DFT results

According to PET-OMat-S (machine-learned potential), Mg5ScPd3Zn3 intermetallic (space group #44) (remark: without LO-TO splitting) has a highest Γ-point phonon frequency of 267 cm-1.

At the PBEsol level, In2GaAs3 (space group P3m1) (remark: without LO-TO splitting) shows a highest Γ-point phonon frequency of 246 cm-1.

At the HSE06 level, the potassium lithium bismuth antimonide K2Li4BiSb (space group #25) (uniaxial strain ∥ [001]: -2.25%, transverse dimensions constant) (remark: without LO-TO splitting) shows a highest Γ-point phonon frequency of 396 cm-1.

At the PET-OMat-S (machine-learned potential) level, Cd2Cl2F4InTl (space group #107) (under 1 GPa) (remark: without LO-TO splitting) shows a highest Γ-point phonon frequency of 399 cm-1.